First-principles data

the fourth transition state in the aqueous cleavage of the Si-Ge bond of SiF3-GeH3 (a cluster model of SiGe) by HF2⁻, 3 further explicit waters, etchant at 1 mol/L, associative path; at this point: 2 H transfers by B3LYP-D4/C-PCM -> r(Si–Ge_leaving) 4.606 angstrom, imaginary frequency (absolute value) 547 1/cm
elementary step CCO* + * → C2* + O* on Ir(211) by r2SCAN+rVV10//rev-vdW-DF2 (remark: the same calculation in rev-vdW-DF2 missed its lab check) -> transition-state energy relative to the adsorbed reactant 1.73 eV